Computed values

DFT (r2SCAN) run on BaCu2(10-11) [P6/mmm] finished: specific surface energy = 0.58 J m⁻²